First-principles data

r2SCAN+rVV10 run on cobalt aluminide (110) coating on tungsten disilicide (001) finished: work of separation = 3.76 J m-2, min(W_sep, 2γ_metal) = 3.76 J m-2, θ_c = 66 degrees, film–substrate separation = 1.84 angstrom
r2SCAN+rVV10 run on copper zinc germanium sulfide (110) [I-42m]/RbDyO2(10-14) [R-3m] interface finished: work of separation = 0.63 J m-2, minimum atom–atom distance between film and substrate = 1.88 angstrom, interface dipole potential = 2.16 eV
r2SCAN+rVV10 run on silver(110) [Fm-3m]/Nb3S4(10-10) [P6_3/m] interface finished: work of separation = 1.27 J m-2, minimum atom–atom distance between film and substrate = 2.59 angstrom, contact potential difference Φ(film) − Φ(substrate) = 0.55 eV
r2SCAN+rVV10 run on chromium(110) coating on Ta-terminated ditantalum boride (001) (remark: this method failed its lab check) finished: work of separation = 4.49 J m-2, min(W_sep, 2γ_metal) = 4.49 J m-2, θ_c = 64 degrees
r2SCAN+rVV10 run on copper(111) [Fm-3m]/hafnium silicate (100) [I4_1/amd] interface (remark: this method failed a lab check: work of separation) finished: work of separation = 0.89 J m-2
r2SCAN+rVV10 run on Fm-3m YP(100) on R32 Ni3Se2(10-11) finished: work of separation = 0.97 J m-2, minimum atom–atom distance between film and substrate = 2.22 angstrom, contact potential difference Φ(film) − Φ(substrate) = -0.61 eV
r2SCAN+rVV10 run on titanium trialuminide (001) [I4/mmm]/AgYTe2(100) [P-42_1m] interface (remark: this method failed a lab check: work of separation) finished: work of separation = 1.53 J m-2
r2SCAN+rVV10 run on lanthanum tristannide (110) [Pm-3m]/magnesium heptaboride (010) [Imma] interface (remark: this method failed a lab check: work of separation) finished: work of separation = 1.96 J m-2
r2SCAN+rVV10 run on NbGa3(001) [I4/mmm]/cobalt(100) [Fm-3m] interface finished: work of separation = 3.61 J m-2, minimum atom–atom distance between film and substrate = 2.39 angstrom, contact potential difference Φ(film) − Φ(substrate) = -0.05 eV
r2SCAN+rVV10 run on molybdenum disulfide (0001) [P6_3/mmc]/gallium arsenide (110) [F-43m] interface finished: work of separation = 0.26 J m-2, minimum atom–atom distance between film and substrate = 3.42 angstrom, interface dipole potential = 0.15 eV
r2SCAN+rVV10 run on Nb5Te4(110) [I4/m]/palladium silicide (11-21) [P-62m] interface finished: work of separation = 1.37 J m-2, minimum atom–atom distance between film and substrate = 2.64 angstrom, contact potential difference Φ(film) − Φ(substrate) = -0.98 eV
r2SCAN+rVV10 run on PtTe(0001) [R-3m]/zirconium silicate (100) [I4_1/amd] interface (remark: this method failed a lab check: work of separation) finished: work of separation = 0.37 J m-2
r2SCAN+rVV10 run on molybdenum ditelluride (001) [P2_1/m]/Ca4Sb2O(001) [I4/mmm] interface (remark: this method failed a lab check: work of separation) finished: work of separation = 0.43 J m-2
r2SCAN+rVV10 run on Ta4AlC3(0001) [P6_3/mmc]/Sr2PdO3(001) [Immm] interface (remark: this method failed a lab check: work of separation) finished: work of separation = 2.00 J m-2
r2SCAN+rVV10 run on platinum(111) coating on indium tantalate (010) (remark: this method failed a lab check: a work of adhesion's change between two substrates) finished: work of separation = 1.49 J m-2, min(W_sep, 2γ_metal) = 1.49 J m-2, θ_c = 107 degrees
r2SCAN+rVV10 run on calcium carbonate (21-34) [R-3c]/In4Sn3O12(100) [P-1] interface finished: work of separation = 1.48 J m-2, minimum atom–atom distance between film and substrate = 2.18 angstrom, interface dipole potential = -0.09 eV